{"formula": "Y3Ru2Al", "sg": "P4/mmm", "xc": "HSE12s+SOC", "average volume per atom [Å³/atom]": 21}
{"formula": "Hg₂LiO₄Tl", "sg": "I4̄2m, No. 121", "xc": "PBEsol", "remark": "without LO-TO splitting", "highest-frequency Γ mode without LO–TO splitting [cm⁻¹]": 472}
{"formula": "TiMn2Fe5", "sg": "I4/mmm", "case": "+3% biaxial strain in the (001) plane", "xc": "r2SCAN+rVV10", "remark": "doubtful", "N(E) within ~0.2 eV of EF [states/eV per atom]": 0.765, "spin polarization near the Fermi level [%]": -47.36, "largest atomic spin magnetic moment [Bohr magnetons]": 3.622}
{"formula": "monoclinic zinc tungstate", "xc": "PBEsol", "θD^el [K]": 404.1}
{"formula": "Al₂Co₃Nb", "sg": "P4/mmm, No. 123", "xc": "MACE-MPA-0 (machine-learned potential)", "K0 [GPa]": 189}
{"formula": "ordered Mg₀.₇₅Cd₀.₂₅O", "sg": "Pmmm, No. 47", "xc": "PBEsol", "conduction-band effective mass [m_e]": 0.27}
{"formula": "Au₂Cu", "sg": "Fmmm, No. 69", "case": "ordered, space group I4mm", "xc": "optB88-vdW", "N(E) within ~0.4 eV of EF [states/eV per atom]": 0.276}
{"formula": "ordered AgGaS₀.₅Te₁.₅", "sg": "P1, No. 1", "case": "P1 ordering, 58% unlike pairs", "xc": "PBEsol", "formation energy per atom [eV/atom]": -0.2}
{"formula": "LaRuZn4", "sg": "F-43m", "xc": "PET-OMAD-S (machine-learned potential)", "remark": "without LO-TO splitting", "highest-frequency Γ mode without LO–TO splitting [cm⁻¹]": 268}
{"formula": "HfO₉Sr₃Ta₂", "sg": "P3̄m1, No. 164", "xc": "PBEsol", "minimum optical phonon frequency ω_min at the Γ point (imaginary modes negative) [cm⁻¹]": 69.31}
{"formula": "ordered Cd₀.₁₂₅Zn₀.₈₇₅O", "sg": "P3m1, No. 156", "xc": "PBEsol", "formation energy per atom [eV/atom]": -1.4}
{"formula": "BiBr₂I", "sg": "C2/m, No. 12", "xc": "rev-vdW-DF2", "conduction-band effective mass [m_e]": 0.59}